Simulation summary

DFT (PBEsol) predicts that the band of the bend of NH bonded to N and two Ru (the higher in wavenumber of 2 such; one mode per cell) at the reacting site after the step N2H4 → NHNH2* + H* (N2H4 dissociates at a bond to H) on bare ruthenium (0001) substrate (simulation cell of 1.0 nm²) (remark: not checked against measurements; the product may have lower forms) has an out-of-plane IR intensity per cell of 0.0 km/mol.

r²SCAN+rVV10 predicts that the band of the O-H stretch of OH bonded to Al (3 modes per cell) on amorphous Al2O3 with 7.2 OH per nm² (1.1 nm² cell) (remark: not checked against measurements; one small patch, and a learned potential made the glass) has an out-of-plane IR intensity per cell of 44 km/mol.